Calculated properties

ordered Mg₀.₈Zn₀.₂O in R3̄m
functional: rigid-ion Morse (force field)
GH: 103.0 GPa
Young's modulus E in the Hill approximation: 257.8 GPa
C11: 312.4 GPa
C12: 104.8 GPa
C13: 100.0 GPa
C33: 317.4 GPa

Zn₂Au₂LuMg in P3̄m1
functional: hybrid DFT (HSE06)
remark: doubtful: it includes the strain energy of another functional's geometry
E_f: -0.55 eV atom⁻¹